Calculated properties

## Mg2C3 (Pnnm), (001) surface, 7.4 Å film
PET-MAD-S 1.6 (machine-learned potential) results
specific surface energy: 1.12 J/m2

## WCo8(001) surface (I4/mmm), 5.2 Å slab
r²SCAN results
remark: doubtful: it includes the strain energy of another functional's geometry
specific surface energy: 2.54 J/m2

## MgZr2N(11-20) surface (R3m), 9.8 Å slab
r2SCAN+rVV10 results
specific surface energy: 1.85 J/m2

## CdHg2Te3(010) surface (Cc), 6.9 Å slab
HSE results
remark: doubtful: it includes the strain energy of another functional's geometry
specific surface energy: 0.20 J/m2

## ZnIn2SnSb4(100) surface (I-42m), 16.0 Å slab
r²SCAN results
specific surface energy: 0.70 J/m2

## CeCoSb2(100) surface (P4/nmm), 6.5 Å slab
PBEsol+SOC results
specific surface energy: 1.10 J/m2

## L12 YbAl3(111) surface, 9.7 Å slab
r2SCAN+D3(BJ)+SOC results
remark: doubtful: it includes the strain energy of another functional's geometry
specific surface energy: 1.62 J/m2

## InGa2N2As(010) surface (Imm2), 5.4 Å slab
vdW-DF3-opt2 results
specific surface energy: 1.03 J/m2

## Ga2Al2NP3(11-20) surface (R3m), 5.5 Å slab
HISS results
remark: doubtful: it includes the strain energy of another functional's geometry
specific surface energy: 0.83 J/m2

## In2NAs(110) surface (Pmc21), 16.9 Å slab
r2SCAN+SOC results
remark: doubtful: it includes the strain energy of another functional's geometry
specific surface energy: 0.54 J/m2

## Fe2CoNi3(10-10) surface (P-3m1), 8.5 Å slab
MACE-MPA-0 (machine-learned potential) results
specific surface energy: 2.45 J/m2

## NaSnF2Cl(110) surface (P21/m), 10.0 Å slab
HISS results
remark: doubtful: it includes the strain energy of another functional's geometry
specific surface energy: 0.20 J/m2

## RuWO5(110) surface (Amm2), 4.0 Å slab
GGA-PBEsol results
specific surface energy: 1.05 J/m2

## Cr2Rh5 (C2/c), (001) surface, 10.1 Å film
MACE-MPA-0 (machine-learned potential) results
specific surface energy: 2.48 J/m2

## RhPdAgIn(110) surface (F-43m), 4.5 Å slab
r²SCAN results
specific surface energy: 1.33 J/m2

## Sc4Pt2Ag(10-11) surface (R-3m), 7.9 Å slab
BEEF-vdW results
remark: doubtful: it includes the strain energy of another functional's geometry
specific surface energy: 1.34 J/m2

## CdZn3S2Te2 (P3m1), (11-20) surface, 4.1 Å film
LDA results
remark: doubtful: it includes the strain energy of another functional's geometry
specific surface energy: 0.40 J/m2

## CoNi2 (P-3m1), (0001) surface, 12.0 Å film
EAM (force field) results
specific surface energy: 1.80 J/m2

## IrSb2 (P21/c), (001) surface, 12.2 Å film
rMS-RPBEl results
remark: doubtful: it includes the strain energy of another functional's geometry
specific surface energy: 1.03 J/m2

## Sr2Pt2Sn(010) surface (C2/c), 8.9 Å slab
SevenNet-l3i5 (machine-learned potential) results
specific surface energy: 0.65 J/m2

## B4PAsSb2(11-20) surface (R3m), 7.0 Å slab
PET-MAD-S 1.6 (machine-learned potential) results
specific surface energy: 1.32 J/m2

## Ni5Ga2Si(100) surface (I4/mmm), 9.1 Å slab
SevenNet-0 (machine-learned potential) results
specific surface energy: 1.34 J/m2

## Ru4AuAl5(110) surface (P4/mmm), 4.3 Å slab
PET-OMat-S (machine-learned potential) results
specific surface energy: 1.88 J/m2

## Pd3Sb2(010) surface (Ibam), 10.9 Å slab
GGA-PBEsol results
specific surface energy: 0.73 J/m2

## YAgSe2(001) surface (P212121), 6.8 Å slab
optB88-vdW results
remark: doubtful: it includes the strain energy of another functional's geometry
specific surface energy: 0.59 J/m2

## Mg2Zn3Ga4(110) surface (Fmmm), 4.4 Å slab
HISS results
remark: doubtful: it includes the strain energy of another functional's geometry
specific surface energy: 0.69 J/m2

## NiBiTe(110) surface (Pmn21), 12.7 Å slab
rVV10 results
remark: doubtful: it includes the strain energy of another functional's geometry
specific surface energy: 0.57 J/m2

## Ag4TeSe5(110) surface (I4/m), 18.5 Å slab
r²SCAN results
specific surface energy: 0.41 J/m2

## MgLaZn (P-62m), (10-10) surface, 12.7 Å film
GGA-PBEsol results
specific surface energy: 1.11 J/m2

## Hf2ZrC2N(11-20) surface (P3m1), 6.5 Å slab
r²SCAN results
specific surface energy: 3.45 J/m2

## In2Ga4As3Sb3(10-10) surface (P31m), 6.4 Å slab
r²SCAN results
specific surface energy: 0.53 J/m2

## LaCo2Ga5(010) surface (Immm), 6.8 Å slab
HSE03 results
remark: doubtful: it includes the strain energy of another functional's geometry
specific surface energy: 1.30 J/m2